Crystal	Space group	Functional	r2SCAN-calculated ε_inf
tetragonal SrZnAsF	P4/nmm	r2SCAN meta-GGA	6.85